Crystal & Space group & System & Theory & Remark & Result \\
\hline
LaAgMgIn$_{4}$ & P4/mmm, #123 & - & r2SCAN & - & average DOS within approximately ±0.2 eV of the Fermi level 0.423 states/eV per atom \\
TlCoCl3 & P63/mmc & -2.4% biaxial strain in the (10-10) plane, other dimensions held & PBEsol & - & average DOS within approximately ±0.2 eV of the Fermi level 0.961 states/eV per atom; spin polarization near E$_{F}$ -73.27 %; largest atomic spin magnetic moment 2.373 μ_B; strain-induced change in total energy 5.879 meV/atom; mean in-plane stress σ$_{∥}$ (positive = tensile) -1.745 GPa \\
HfPt2Au & P4/mmm & on the lattice of HfPt2Ni & GAM & - & average DOS within approximately ±0.2 eV of the Fermi level 0.999 states/eV per atom; mean carrier speed at the Fermi energy 2.137 10⁵ m/s \\
Zr$_{2}$MoAu & P4/mmm, #123 & - & MS-PBEl & - & average DOS within approximately ±0.2 eV of the Fermi level 0.780 states/eV per atom; mean carrier speed at the Fermi energy 4.028 10⁵ m/s \\
Y2InSe & R-3m & - & r2SCAN & - & average DOS within approximately ±0.2 eV of the Fermi level 0.410 states/eV per atom; mean carrier speed at the Fermi energy 5.380 10⁵ m/s; intraband plasma frequency ω$_{p}$ (isotropic average) 3.608 eV; intraband plasma energy for polarisation parallel to the basal plane 3.725 eV; c-axis Drude plasma frequency 3.362 eV; bulk resistivity × MFP, directional mean 22.25 10⁻¹⁶ Ω m² \\
Sr$_{2}$Pt$_{2}$Cd & Immm, #71 & - & OFR2 & - & average DOS within approximately ±0.2 eV of the Fermi level 0.437 states/eV per atom \\
Ti$_{3}$RhNi$_{2}$ & P4/mmm, #123 & - & AM05 & - & average DOS within approximately ±0.2 eV of the Fermi level 1.263 states/eV per atom \\
Ta$_{2}$NbGe$_{2}$ & P4/mbm, #127 & - & LDA & - & average DOS within approximately ±0.2 eV of the Fermi level 0.562 states/eV per atom \\
BaZn$_{2}$InSn & I-4m2, #119 & - & PBEsol & - & average DOS within approximately ±0.2 eV of the Fermi level 0.387 states/eV per atom; Hill-averaged shear modulus G$_{H}$ 28.50 GPa; Young's modulus (Voigt–Reuss–Hill average) 71.71 GPa; stiffness matrix element C11 74.91 GPa; stiffness matrix element C12 25.37 GPa; stiffness matrix element C13 42.16 GPa \\
VIr3 & Pmmn & - & TPSS & - & average DOS within approximately ±0.2 eV of the Fermi level 0.576 states/eV per atom \\
Rb$_{2}$PdAgF$_{6}$ & Fm-3m, #225 & - & r²SCAN+rVV10 & doubtful: a missing or small moment may come from starting with too little spin, or none & average DOS within approximately ±0.2 eV of the Fermi level 0.397 states/eV per atom \\
2H-TaS2 & P63/mmc & +3% uniaxial strain along [11-20], other dimensions held & r²SCAN+D3(BJ) & - & average DOS within approximately ±0.2 eV of the Fermi level 0.792 states/eV per atom; strain-induced change in total energy 10.52 meV/atom; uniaxial normal stress (compression negative) 5.780 GPa \\
Y3LuCo4 & Cm & - & r2SCAN & - & average DOS within approximately ±0.2 eV of the Fermi level 0.939 states/eV per atom \\
TaAu$_{5}$ & C2/m, #12 & under an applied pressure of 6 GPa & HISS+SOC & - & average DOS within approximately ±0.2 eV of the Fermi level 0.291 states/eV per atom \\
Ge2SiC & P3m1 & - & HSE06 & - & average DOS within approximately ±0.2 eV of the Fermi level 0.097 states/eV per atom \\
Ti$_{5}$Ge & Cmmm, #65 & - & r²SCAN+SOC & - & average DOS within approximately ±0.2 eV of the Fermi level 0.945 states/eV per atom \\
TaSnS$_{3}$Te & P3m1, #156 & - & SCAN+rVV10 & - & average DOS within approximately ±0.2 eV of the Fermi level 0.572 states/eV per atom \\
Sc$_{3}$Pt$_{2}$Al & Immm, #71 & -3% biaxial strain in (001), no Poisson relaxation & r2SCAN & - & average DOS within approximately ±0.2 eV of the Fermi level 0.566 states/eV per atom; strain-induced change in total energy 28.39 meV/atom; mean in-plane stress σ$_{∥}$ (positive = tensile) -8.719 GPa \\
Ir$_{5}$RhSi$_{4}$ & C2/m, #12 & (001) biaxial strain, ε = +3.6% & optB86b-vdW & - & average DOS within approximately ±0.2 eV of the Fermi level 0.243 states/eV per atom \\
MoNi6Zn & P4/mmm & on the lattice of MoPd6Zn & r²SCAN-L & doubtful: the average over energy may be far from the value at the Fermi level itself, and can even change the other way & average DOS within approximately ±0.2 eV of the Fermi level 0.758 states/eV per atom \\
Sc$_{2}$HfCu & P4/mmm, #123 & - & LAK & - & average DOS within approximately ±0.2 eV of the Fermi level 0.993 states/eV per atom; mean carrier speed at the Fermi energy 2.834 10⁵ m/s \\
Sr$_{3}$Ga$_{2}$SnGe & Imm2, #44 & - & PBEsol & - & average DOS within approximately ±0.2 eV of the Fermi level 0.305 states/eV per atom \\
Fe$_{5}$Ga & Cmmm, #65 & (001) biaxial strain, ε = -1.6% & r2SCAN & - & average DOS within approximately ±0.2 eV of the Fermi level 0.531 states/eV per atom; spin polarization near E$_{F}$ -34.75 %; largest atomic spin magnetic moment 2.799 μ_B; strain-induced change in total energy 2.857 meV/atom; mean in-plane stress σ$_{∥}$ (positive = tensile) -2.310 GPa \\
VRuNi$_{2}$ & P4/mmm, #123 & - & HSE06 & - & average DOS within approximately ±0.2 eV of the Fermi level 0.643 states/eV per atom; mean carrier speed at the Fermi energy 3.480 10⁵ m/s; Hill-averaged shear modulus G$_{H}$ 124.4 GPa; Young's modulus (Voigt–Reuss–Hill average) 322.5 GPa; stiffness matrix element C11 374.9 GPa; stiffness matrix element C12 245.9 GPa \\